Simulation summary

K<sub>2</sub>AsGeH (space group P2<sub>1</sub>/m) was studied in rev-vdW-DF2, where its computed minimum direct band gap equals 0.296 eV.